{"formula": "an N vacancy with added H near the interface of pseudomorphic Al0.25Ga0.75N on GaN(0001)", "case": "1.6 Å into the GaN from interface 1, the Ga face, (0001), of GaN against Al0.25Ga0.75N", "xc": "DFT-HSE06", "remark": "one site in one model; its depth differs with its charge; this method missed its lab check", "isotropic Ga-69 hyperfine coupling of the atom with the most spin (charge state +1) [MHz]": 809.0}